Computed values

formula & case & theory & remark & minimum bond distance r$_{min}$(Mo–Mo) [Å] & maximum Mo–Mo bond length [Å] & Mo–N(ads) bond length [Å] \\
\hline
bare Mo(110) & surface Mo atom (bonded to 10 Mo, and to N of the adsorbate; 0.1 Å above the adsorbate-free surface's top heavy atom) beside the adsorbed product of the step NH3 → NH2* + H* (NH3 dissociates at a bond to H), coverage 0.89 per nm² & r²SCAN+rVV10 & the product may have lower forms & 2.70 & 3.18 & 2.16 \\